Computed values

Calculations on Ba2RhPd (R3m) (+0.75% uniaxial strain along [1-100]) with PET-OMAD-S (machine-learned potential) (remark: without LO-TO splitting) yield a highest zone-center phonon frequency of 184 cm-1.
Calculations on CaHOF (R3m, No. 160) (+0.8% (0001) biaxial strain) with PBEsol (remark: without LO-TO splitting) yield a highest zone-center phonon frequency of 3442 cm-1.
With EAM (force field), we obtain for AgCu5 (P4/mmm, No. 123) (+1.5% strain along [110], no Poisson relaxation) (remark: without LO-TO splitting) a highest zone-center phonon frequency of 246 cm-1.
With rVV10, we obtain for Mo2STe3 (P-3m1) (remark: without LO-TO splitting) a highest zone-center phonon frequency of 370 cm-1.
Calculations on Cs2HfBr5I (I4mm, No. 107) (+2% strain along [110], no Poisson relaxation) with r2SCAN (remark: without LO-TO splitting) yield a highest zone-center phonon frequency of 195 cm-1.
With HSE06, we obtain for MnGa2Sn6 (P-62m, No. 189) (remark: not the ground state; without LO-TO splitting) a highest zone-center phonon frequency of 160 cm-1.
Calculations on BaTiP2S8 (P-3) (+1.5% biaxial strain in the (0001) plane) with r2SCAN (remark: without LO-TO splitting) yield a highest zone-center phonon frequency of 608 cm-1.
With PET-OMAD-S (machine-learned potential), we obtain for WGeSi (Fdd2, No. 43) (remark: without LO-TO splitting) a highest zone-center phonon frequency of 348 cm-1.